DFT-LDA gives LaRhAl₄Si₂ [P4/mmm] a theoretical VBM–CBM gap of 0.00 eV.
WC predicts that Ba₃LaO₄ [C2/m] (biaxially strained by -4.5% in the (001) plane, cell otherwise fixed) has a density of states N(E) averaged over approximately E_F ± 0.2 eV of 0.192 states/eV per atom, a strain energy E_s of 61.08 meV per atom and an average of the two in-plane principal stresses (tension taken as positive) of -12.60 GPa.
HSE06 hybrid DFT gives TiVPd₈ [P4/m] a volume of 14.9 Å^3/atom.
AM05 gives Ni₄GeSi [P4/mmm] a theoretical VBM–CBM gap of 0.00 eV.